DFT results

DFT-r2SCAN run on BaNi2Sn in Pmmn finished: minimum Ni–Sn interatomic distance = 2.56 Å, minimum Ba–Ni interatomic distance = 3.05 Å
DFT-r2SCAN run on NiAu2Sn2 in I41/amd finished: minimum Ni–Sn interatomic distance = 2.50 Å, minimum Ni–Au interatomic distance = 2.72 Å
DFT-r2SCAN run on triclinic Nb2PdTi6 in P-1 finished: closest Nb–Nb contact distance = 2.64 Å, minimum Ti–Pd interatomic distance = 2.67 Å, minimum Ti–Nb interatomic distance = 2.73 Å
DFT-r2SCAN run on CuAl3 in P42/n finished: minimum Cu–Al interatomic distance = 2.48 Å
r2SCAN+rVV10 run on tetragonal Ba4BiSe2 in I41/amd finished: minimum Ba–Se interatomic distance = 3.21 Å, minimum Ba–Bi interatomic distance = 3.47 Å
DFT-r2SCAN run on monoclinic Au3Sr3Zn8 in C2/m finished: closest Zn–Zn contact distance = 2.61 Å, minimum Au–Zn interatomic distance = 2.65 Å, minimum Sr–Zn interatomic distance = 3.14 Å
DFT-r2SCAN run on hexagonal C2GaIrV4 in P-6m2 finished: minimum V–C interatomic distance = 2.00 Å, minimum V–Ir interatomic distance = 2.68 Å, minimum V–Ga interatomic distance = 2.69 Å
DFT-r2SCAN run on triclinic Cu6F11O in P1 finished: minimum Cu–O interatomic distance = 1.84 Å, minimum Cu–F interatomic distance = 1.88 Å
r2SCAN+rVV10 run on orthorhombic In4SSe3 in Pmn21 finished: minimum In–S interatomic distance = 2.47 Å, minimum In–Se interatomic distance = 2.58 Å
DFT-r2SCAN run on orthorhombic Au3Ga3Sr in Pmmn finished: minimum Au–Ga interatomic distance = 2.55 Å, minimum Sr–Au interatomic distance = 3.27 Å
r2SCAN+U run on BaV2SbO8 in P-3 finished: minimum V–O interatomic distance = 1.65 Å, minimum Sb–O interatomic distance = 2.03 Å, minimum Ba–O interatomic distance = 2.93 Å
DFT-r2SCAN run on orthorhombic CoGa2IO8 in Cmmm finished: minimum Ga–O interatomic distance = 1.87 Å, minimum Co–O interatomic distance = 1.88 Å, minimum I–O interatomic distance = 1.89 Å
DFT-r2SCAN run on trigonal As2Mg2Y in P-3m1 finished: minimum Mg–As interatomic distance = 2.61 Å, minimum Y–As interatomic distance = 3.02 Å
DFT-r2SCAN run on orthorhombic Cr3FeTa4 in Pmmm finished: minimum Ta–Fe interatomic distance = 2.64 Å, minimum Ta–Cr interatomic distance = 2.65 Å
DFT-r2SCAN run on hexagonal LaN7Si4Sr in P63mc finished: minimum Si–N interatomic distance = 1.70 Å, minimum La–N interatomic distance = 2.43 Å, minimum Sr–N interatomic distance = 2.92 Å
DFT-r2SCAN run on orthorhombic FeNi2 in Cmcm finished: minimum Fe–Ni interatomic distance = 2.43 Å, closest Ni–Ni contact distance = 2.44 Å